DFT results

r2SCAN+U predicts that monoclinic AgMoO(PO4) (space group C2/c) has a net magnetic moment μ of 0.00 Bohr magnetons per atom. r²SCAN gives monoclinic Nb3V2Ge (space group C2/c) a net magnetic moment μ of 0.00 Bohr magnetons per atom. r²SCAN gives hexagonal LiIO3 a net magnetic moment μ of 0.00 Bohr magnetons per atom. HSE gives tetragonal BeMn3O4 (space group I-42m) a net magnetic moment μ of 0.00 Bohr magnetons per atom. r²SCAN predicts that rhombohedral Fe3Co2 (space group R-3m) has a net magnetic moment μ of 2.39 Bohr magnetons per atom. r²SCAN predicts that tetragonal Be3In2O4 (space group P-4m2) has a net magnetic moment μ of 0.00 Bohr magnetons per atom. r²SCAN gives monoclinic AgMgF4 (space group Cc) a net magnetic moment μ of 0.00 Bohr magnetons per atom. r2SCANh gives tetragonal Li2FeF4 (space group P4/mmm) a net magnetic moment μ of 0.00 Bohr magnetons per atom. r2SCAN+rVV10 gives monoclinic Y5C2As4 (space group C2/m) a net magnetic moment μ of 0.00 Bohr magnetons per atom. r²SCAN gives hexagonal La15Ge9O (space group P6_3mc) (remark: the magnetic order is undecided) a net magnetic moment μ of 0.11 Bohr magnetons per atom. r2SCAN+rVV10 predicts that orthorhombic In2SnO4 (space group Pbca) has a net magnetic moment μ of 0.00 Bohr magnetons per atom. r²SCAN predicts that orthorhombic LuMn4Si3N (space group Cmcm) has a net magnetic moment μ of 1.13 Bohr magnetons per atom.